| formula | space group | case | functional | remark | result |
|---|---|---|---|---|---|
| Re | P63/mmc | point defect Pd_Re | DFT-r2SCAN | - | net Bader charge of palladium -0.52 e; local magnetic moment on Pd 0 Bohr magnetons; relaxation volume -0.6 Å3; shortest palladium-rhenium distance 2.74 Å |
| adsorbate-free Pd (111) facet | - | surface Pd atom (bonded to H and 9 Pd, and to Si of the adsorbate; 0.1 Å above the adsorbate-free surface's top heavy atom) beside reacted SiH2Cl2 (split into Cl2Si (on Pd) and 2 × H (on Pd)), coverage 0.95 × 10¹⁴ cm⁻² | r2SCAN on r2SCAN+rVV10 geometries | other products may be lower | Bader atomic charge q(Pd) in the electronic ground state -0.30 e; Bader charge of Pd with the core hole (hole charge included) -0.02 e |